1. ordered AlP0.5Sb0.5 (#26), at 2 GPa: DFT-PBEsol (remark: without LO-TO splitting) highest-frequency Γ mode without LO–TO splitting 438 cm^-1
2. PbSc2SnO6 (R3): DFT-r2SCAN wavenumber of the lowest-lying optical phonon at the Brillouin zone centre (negative if imaginary) 83.07 cm^-1, average high-frequency dielectric constant 4.939, n_avg (long-wavelength limit, mean over directions) 2.223, n_e − n_o -0.057
3. CsCuCdSe2 (Cmme): DFT-PBEsol (remark: without LO-TO splitting) highest-frequency Γ mode without LO–TO splitting 312 cm^-1
4. W2VCN2 (#38): DFT-PBEsol ρ(300 K) 17 uOhm cm
5. SnCuLa3Se7 (#173), +2.4% biaxial strain in the (0001) plane: DFT-PBEsol total (electronic + ionic) dielectric constant 18
6. SnSTe (#24), -3% uniaxial strain along [100]: r2SCAN+D3(BJ)+SOC E(ε) − E(0) 2.008 meV atom⁻¹, uniaxial stress (+ tensile, − compressive) -0.637 GPa
7. Al2AuAgSe4 (#82): DFT-r2SCAN atomic volume 24 Å^3/atom
8. Cu2BeSiS4 (#121), +1% biaxial strain in the (100) plane: PET-MAD-S 1.6 (machine-learned potential) atomic volume 17 Å^3/atom